Simulation summary

According to r2SCAN+U, SrMg14VO16 (Pmmm, no. 47) has a Sr rms displacement from equilibrium along a, ⟨u_a²⟩^(1/2), at 298 K of 0.050 angstrom, a u_rms(Sr) along b at 298 K of 0.078 angstrom, a root-mean-square displacement of strontium along the c axis at 298 K of 0.069 angstrom, a Mg rms displacement from equilibrium along a, ⟨u_a²⟩^(1/2), at 298 K of 0.072 angstrom, a u_rms(Mg) along b at 298 K of 0.068 angstrom and a root-mean-square displacement of magnesium along the c axis at 298 K of 0.071 angstrom.

At the r2SCAN+U level, CrSnSbO6 (P42nm, no. 102) (at T = 600 K) shows a cubic anharmonic force as a percentage of the harmonic force at classical thermal displacements of 18, a four-phonon percentage of the total scattering rate of heat-carrying phonons of 6 and a percentage contribution of tunneling to thermal conductivity of 4.

At the r2SCAN level, MgInAlTe4 (I-4) shows a refractive index n_⊥ for polarisation normal to c of 2.655 and a refractive index n_c (E ∥ c) of 2.671.

According to HSE06 + SOC, holes in Cd2Si2As3P (C2) has a thermopower at 600 K for a doping level of 1e+18 cm⁻³ of 540 μV/K, a thermopower at 600 K for a doping level of 1e+19 cm⁻³ of 351 μV/K, a thermopower at 600 K for a doping level of 1e+20 cm⁻³ of 203 μV/K and a thermopower at 600 K for a doping level of 1e+21 cm⁻³ of 107 μV/K.